First-principles data

ωB97X-D3(BJ) run on gaseous AcOtBu⁺, doublet, cation of: tert-butyl acetate finished: min. Hirshfeld spin on one CH3 group = 0.00, maximum Hirshfeld spin population on a single CH3 group = 0.09, lowest Hirshfeld spin population on one C atom that bears no H = 0.00, highest Hirshfeld spin population on one C atom that bears no H = 0.04, lowest Hirshfeld spin population among the oxygen atoms = 0.03, highest oxygen atomic spin population (Hirshfeld) = 0.79